Calculated properties

A sheet of BiSbI6 (space group P312) (1 layer) was studied in PBE0@PBE, where its calculated min. direct gap equals 3.777 eV.